{"compound": "SrNiGe2(100) surface", "space_group": "Cmmm", "system": "8.3 Å thick film", "method": "r2SCAN", "density of states within about 0.2 eV of the Fermi level [states/eV per atom]": 0.557}
{"compound": "La4H3F9", "space_group": "Cm", "method": "PBEsol", "remark": "doubtful", "hole mass (harmonic mean over directions) [m_e]": 4.611}